Compound; Symmetry; Case; Functional; q_Bader(Re) [e]; Local magnetic moment on Re [Bohr magnetons]; Ω_rel [Å³]; Closest Re-Al contact [angstrom]; Closest Re-Sc contact [angstrom]
ScAl; No. 221; rhenium substituting for scandium (Re_Sc); r²SCAN; -3.41; 0; -5.5; 2.50; 2.91